DFT results

Compound & Symmetry & Theory & Mixing energy relative to BaAgNiF$_{6}$ and BaCuNiF$_{6}$ in the C2 structure [meV/atom] \\
\hline
Ba$_{2}$CuAgNi$_{2}$F$_{12}$ & C2, monoclinic & PBEsol & 3.283 \\